Simulation summary

Bi3ScSe3Te3 (space group R3m)
functional: r2SCAN+D3(BJ)
enthalpy of formation: -0.63 eV per atom

Cd2Zn2SeTe3 (space group P-4m2)
functional: MACE-MPA-0 (machine-learned potential)
enthalpy of formation: -0.51 eV per atom

Rb3KBr4F4 (space group Amm2)
functional: DFT (r2SCAN)
enthalpy of formation: -2.02 eV per atom

GaBNAs (space group P-6m2)
functional: DFT (r2SCAN)
remark: doubtful: it includes the strain energy of another functional's geometry
enthalpy of formation: 0.11 eV per atom

Hf3Pd3Cu2AuIn3 (space group Imm2)
functional: r2SCAN+SOC
enthalpy of formation: -0.52 eV per atom

Cu8Co (space group I4/mmm)
functional: PET-OMat-S (machine-learned potential)
enthalpy of formation: 0.07 eV per atom

Cs3KS2 (space group P-4m2)
functional: DFT (PBEsol)
enthalpy of formation: -1.05 eV per atom

HfTiC2 (space group Pmmn)
functional: r2SCAN+SOC
enthalpy of formation: -1.04 eV per atom

Ba2In2O5 (space group I-42m)
functional: DFT (r2SCAN)
enthalpy of formation: -2.25 eV per atom

LaScSb (space group I4/mmm)
functional: vdW-DF-cx
enthalpy of formation: -0.90 eV per atom

CrAu2 (space group Fmmm)
functional: hybrid DFT (HSE06)
enthalpy of formation: -0.16 eV per atom

Sn4N (space group Cmmm)
functional: TPSS
enthalpy of formation: 0.23 eV per atom

MoBiAs (space group Cmc21)
functional: r2SCAN+rVV10
enthalpy of formation: 0.20 eV per atom

AuInS2 (space group I-42d)
functional: DFT (LDA)
remark: doubtful: it includes the strain energy of another functional's geometry
enthalpy of formation: -0.34 eV per atom

RbZn2AlS4 (space group I-42m)
functional: vdW-DF-cx
remark: doubtful: it includes the strain energy of another functional's geometry
enthalpy of formation: -1.02 eV per atom

CdZn3S3Se (space group R3m)
functional: hybrid DFT (HSE06)
enthalpy of formation: -0.88 eV per atom

Cd5ZnSe4Te2 (space group Cm)
functional: PET-MAD-S 1.6+D3(BJ) (machine-learned potential)
enthalpy of formation: -0.67 eV per atom

AsP7 (space group P1)
functional: HSE06+D3(BJ)
remark: doubtful: it includes the strain energy of another functional's geometry
enthalpy of formation: 0.04 eV per atom

ZrTa2AlC2 (space group P63/mmc)
functional: PET-OMAD-S (machine-learned potential)
enthalpy of formation: -0.72 eV per atom

CuAl3P2Se2 (space group P-4m2)
functional: DFT (PBEsol)
enthalpy of formation: -0.58 eV per atom

Mg4STe3 (space group Amm2)
functional: r2SCAN+rVV10
enthalpy of formation: -1.15 eV per atom

MgBePb2As4 (space group I-4)
functional: TM
remark: doubtful: it includes the strain energy of another functional's geometry
enthalpy of formation: -0.01 eV per atom

Ba4TeO3 (space group Pm-3m)
functional: DFT (r2SCAN)
enthalpy of formation: -2.08 eV per atom

Y3Sc2GaN6 (space group C2/m)
functional: hybrid DFT (HSE06)
enthalpy of formation: -1.51 eV per atom